Compound	Symmetry	Case	Method	Remark	Result
Ga2In2AsP2Sb	P2, No. 3	+2% biaxial strain in (100), no Poisson relaxation	PBEsol	-	strain-induced change in total energy 8.437 meV atom⁻¹; mean in-plane stress (negative in compression) 2.549 GPa
PtSnHfSe6	R3, No. 146	(0001) plane strained biaxially by +2.4%	rVV10	-	strain-induced change in total energy 8.279 meV atom⁻¹; mean in-plane stress (negative in compression) 2.042 GPa
ZrIn2F6	P-3m1, No. 164	(0001) plane strained biaxially by -2.4%	r2SCAN+rVV10	-	strain-induced change in total energy 3.053 meV atom⁻¹; mean in-plane stress (negative in compression) -1.162 GPa
Zn4SSe2Te	Pmm2, No. 25	sheared by +3.6% between the [100] and [010] axes	PBEsol	-	strain-induced change in total energy 1.687 meV atom⁻¹; shear stress τ 0.658 GPa
Cs2MgH4	I4/mmm	+1.2% biaxial strain in the (100) plane	MACE-MPA-0 (machine-learned potential)	-	strain-induced change in total energy 0.758 meV atom⁻¹; mean in-plane stress (negative in compression) 0.510 GPa
AlSc3N4	R-3m, No. 166	+2% biaxial strain in (0001), no Poisson relaxation	r²SCAN	-	strain-induced change in total energy 13.98 meV atom⁻¹; mean in-plane stress (negative in compression) 10.51 GPa
La2SrS2F4	I4/mmm, No. 139	(001) plane strained biaxially by +1%	PBEsol	-	strain-induced change in total energy 1.651 meV atom⁻¹; mean in-plane stress (negative in compression) 1.487 GPa
GdTaO4	P2/c	+3% shear strain between [010] and [100]	PET-OMat-S (machine-learned potential)	-	strain-induced change in total energy 2.299 meV atom⁻¹; shear stress τ 1.885 GPa
Al2Ag2Mg	C2/m, No. 12	+3.6% biaxial strain in (001), no Poisson relaxation	EAM (force field)	doubtful: it relaxed to a cell whose proportions differ from the given one's by over 8%	strain-induced change in total energy 25.20 meV atom⁻¹; mean in-plane stress (negative in compression) 5.464 GPa
AuLiH2	R-3m, No. 166	under uniaxial strain of -1.5% in the [0001] direction	mBEEF	-	strain-induced change in total energy 0.786 meV atom⁻¹; σ (uniaxial, tension positive) -1.431 GPa
Rb4SeTe	R-3m, No. 166	-3.6% biaxial strain in (11-20), no Poisson relaxation	r²SCAN	-	strain-induced change in total energy 13.12 meV atom⁻¹; mean in-plane stress (negative in compression) -1.320 GPa
Al4PAs3	Pmm2, No. 25	under uniaxial strain of -4.5% in the [001] direction	LDA	-	strain-induced change in total energy 9.973 meV atom⁻¹; σ (uniaxial, tension positive) -3.038 GPa